Calculated properties

At the r2SCAN level, interstitial Li (Li_i) diffusion in tantalum in Im-3m shows a Bader atomic charge of lithium in the transition-state configuration of 0.75 e, a magnetic moment of Li at the transition state of 0 μ_B, a defect relaxation volume in the saddle-point configuration of 13.6 Å^3 and a closest Li-Ta contact in the saddle-point configuration of 2.12 angstrom.